Compound	Symmetry	Method	Result	measured
FeTi3N3	P4/mmm	r2SCAN meta-GGA	enthalpy of formation -1.58 eV atom⁻¹	-
Nb2O5 (niobium(V) oxide)	C2/m	r²SCAN+rVV10	crystallographic density D_x 4.83 g/cm³; energy of cohesion 6.86 eV atom⁻¹	Nb2O5 (phase not stated): density 4.47 g/cm³, cohesive energy 6.85 eV per atom (atomization enthalpy at 298 K, from measured heats, thermochemical cycle)
RbFeReO5	C2/m	r²SCAN+U	theoretical smallest direct gap 1.00 eV	-
Ba2LaNiO5	Ima2	r²SCAN+U	average volume per atom 16.1 Å^3/atom	-
La2Ir9Pb2B4	P6/mmm	r2SCAN meta-GGA	enthalpy of formation -0.51 eV atom⁻¹	-
NaIrB	P6_3/mmc	r2SCAN meta-GGA	G-modulus 34 GPa; modulus of elasticity 90 GPa	-
TlPdSb2O8	P-1	a learned potential, on a structure that the potential relaxed and DFT didn't	MLIP-relaxed volume (no DFT relaxation) 11.76 Å^3/atom; E_f (MLIP energy and geometry, not DFT-relaxed) -1.170 eV atom⁻¹; energy relative to competing phases from a machine-learning potential, on a geometry optimized with the potential but not with DFT 34 meV per atom	-
Mg3AlN3	R3m	r2SCAN meta-GGA	net spin moment 0.00 μB/atom	-